Computed values

DFT-r2SCAN predicts that tetragonal Ru<sub>40</sub>WSi<sub>39</sub> [I4/m, No. 87] has a ΔH<sub>f</sub> of -0.6 eV atom⁻¹.

DFT-r2SCAN predicts that orthorhombic Sn<sub>3</sub>Ru<sub>6</sub>WLu<sub>2</sub> [Immm, No. 71] has a ΔH<sub>f</sub> of -0.4 eV atom⁻¹.

In the lab, MgS (Fm-3m) shows a formation enthalpy of -346 kJ/mol (298.15 K). DFT-r2SCAN predicts that tetragonal MgS [P4<sub>2</sub>/mnm, No. 136] has a ΔH<sub>f</sub> of -1.6 eV atom⁻¹.

DFT-r2SCAN gives triclinic AgSbO<sub>3</sub> [P-1, No. 2] a ΔH<sub>f</sub> of -1.1 eV atom⁻¹.

r2SCANh predicts that monoclinic W<sub>2</sub>O<sub>5</sub>Br<sub>2</sub> [C2/m, No. 12] has a ΔH<sub>f</sub> of -1.9 eV atom⁻¹.

DFT-r2SCAN predicts that tetragonal Ga<sub>2</sub>InMnTi<sub>4</sub> [P4/mmm, No. 123] has a ΔH<sub>f</sub> of -0.3 eV atom⁻¹.

DFT-r2SCAN predicts that orthorhombic Mn<sub>2</sub>NiLaN<sub>3</sub> [P2<sub>1</sub>2<sub>1</sub>2<sub>1</sub>, No. 19] has a ΔH<sub>f</sub> of -0.8 eV atom⁻¹.

DFT-r2SCAN predicts that trigonal Cu<sub>2</sub>Ru<sub>5</sub>Hf [P3, No. 143] has a ΔH<sub>f</sub> of -0.1 eV atom⁻¹.

DFT-r2SCAN gives monoclinic Y<sub>2</sub>Sr<sub>3</sub>Sb<sub>4</sub> [P2<sub>1</sub>/m, No. 11] a ΔH<sub>f</sub> of -1.3 eV atom⁻¹.

DFT-r2SCAN predicts that Cu4Si3 [R-3m] has a ΔH<sub>f</sub> of 0.0 eV atom⁻¹.

r2SCAN+rVV10 gives Ho2CrO2S4 [P21/c] a ΔH<sub>f</sub> of -2.2 eV atom⁻¹.

r2SCAN+rVV10 predicts that Y2MoO5(O2) [P-1] has a ΔH<sub>f</sub> of -2.8 eV atom⁻¹.

r2SCAN+rVV10 predicts that monoclinic HgAg<sub>2</sub>Cs<sub>2</sub>As<sub>2</sub> [C2/m, No. 12] has a ΔH<sub>f</sub> of -0.3 eV atom⁻¹.

DFT-r2SCAN gives rhombohedral Sc<sub>3</sub>Li<sub>2</sub>P<sub>3</sub>S [R3m, No. 160] a ΔH<sub>f</sub> of -1.6 eV atom⁻¹.

DFT-r2SCAN gives BeWN2 [Pnnm] a ΔH<sub>f</sub> of -0.9 eV atom⁻¹.

DFT-r2SCAN gives cubic Ga<sub>2</sub>Sc<sub>6</sub>B [Fm-3m, No. 225] a ΔH<sub>f</sub> of -0.4 eV atom⁻¹.